DFT results

According to PBE, Ni2CuSn (space group Amm2) (at 6 GPa) has a cell length a of 4.249 Å, a length of lattice vector b of 5.286 Å, a lattice constant c of 9.230 Å, a ρ of 9.601 g/cm³, a nearest-neighbor distance averaged over all atoms of 2.551 Å and a smallest first-neighbour distance of copper of 2.464 Å.
At the rev-vdW-DF2 level, SnMoS4 (space group P3m1, #156) (under 4 GPa pressure) shows a cell length a of 3.423 Å, a lattice constant c of 11.12 Å, a ρ of 5.047 g/cm³, a nearest-neighbor distance averaged over all atoms of 2.482 Å, a smallest first-neighbour distance of tin of 2.515 Å and a longest Sn–X distance (X = first-shell neighbor) of 2.520 Å.
At the PBEsol level, CaLa2HfZn4 (space group R-3m) (-1% uniaxial strain along [0001]) shows a cell length a of 5.040 Å, a lattice constant c of 24.54 Å, a ρ of 6.994 g/cm³, a nearest-neighbor distance averaged over all atoms of 2.954 Å, a smallest first-neighbour distance of calcium of 3.162 Å and a longest Ca–X distance (X = first-shell neighbor) of 3.550 Å.
According to PBEsol, zircon-type lutetium orthovanadate (space group I4_1/amd, #141) has a cell length a of 7.018 Å, a lattice constant c of 6.187 Å, a ρ of 6.320 g/cm³ and a nearest-neighbor distance averaged over all atoms of 1.798 Å. Experiment gives LuVO4 (I41/amd) a = 7.024, c = 6.232 Å (zircon type) and a density of 6.23 g/cm³ (zircon type).
According to PBE, MnZn4S5 (space group P3m1, #156) has a cell length a of 3.867 Å, a lattice constant c of 31.75 Å, a ρ of 3.852 g/cm³, a nearest-neighbor distance averaged over all atoms of 2.364 Å, a smallest first-neighbour distance of sulfur of 2.356 Å and a longest S–X distance (X = first-shell neighbor) of 2.409 Å.
At the PBE level, FeNiCdZn (space group Pmm2, #25) (biaxial ε∥ = -2.4%, (001) plane) shows a cell length a of 2.688 Å, a length of lattice vector b of 4.268 Å, a lattice constant c of 4.926 Å, a ρ of 8.588 g/cm³, a nearest-neighbor distance averaged over all atoms of 2.596 Å and a smallest first-neighbour distance of nickel of 2.554 Å.
At the PBEsol level, MgZnO2 (space group P4mm, #99) shows a cell length a of 3.004 Å, a lattice constant c of 12.71 Å, a ρ of 5.285 g/cm³, a nearest-neighbor distance averaged over all atoms of 2.110 Å, a smallest first-neighbour distance of magnesium of 2.095 Å and a longest Mg–X distance (X = first-shell neighbor) of 2.124 Å.
According to PBE, ScPb2TaO6 (space group P4/mmm, #123) has a cell length a of 4.084 Å, a lattice constant c of 8.264 Å, a ρ of 8.869 g/cm³ and a nearest-neighbor distance averaged over all atoms of 2.160 Å.
According to PBEsol, Cd8Se5Te3 (space group P3m1, #156) has a cell length a of 4.414 Å, a lattice constant c of 28.84 Å, a ρ of 5.722 g/cm³, a nearest-neighbor distance averaged over all atoms of 2.677 Å, a smallest first-neighbour distance of tellurium of 2.766 Å and a longest Te–X distance (X = first-shell neighbor) of 2.815 Å.
According to PBE, Ti3Nb3Al2C4 (space group P3m1, #156) has a cell length a of 3.119 Å, a lattice constant c of 18.75 Å, a ρ of 5.512 g/cm³ and a nearest-neighbor distance averaged over all atoms of 2.264 Å.
According to PBE, Ti3Ta5C4 (space group P3m1, #156) has a cell length a of 3.077 Å, a lattice constant c of 19.80 Å, a ρ of 11.21 g/cm³ and a nearest-neighbor distance averaged over all atoms of 2.294 Å.
According to PBE, SiSn (space group P-3m1, #164) has a cell length a of 4.209 Å, a lattice constant c of 7.183 Å, a ρ of 4.424 g/cm³ and a nearest-neighbor distance averaged over all atoms of 2.567 Å.